DFT-PBEsol gives a freestanding sheet of ZnBi2Te4 a hole mass (harmonic mean over directions) of 0.398 m_e.

PBE+D3(BJ) gives ScAl2BN4 (space group Cm) (same cell size and shape as GaAl2BN4) (remark: doubtful) a hole mass (harmonic mean over directions) of 0.940 m_e.

DFT (r2SCAN) predicts that BaAl2HfO6 (space group P4/mmm) has a hole mass (harmonic mean over directions) of 2.041 m_e.

DFT-PBE gives Al3As2Sb (space group I-4m2) a hole mass (harmonic mean over directions) of 0.212 m_e.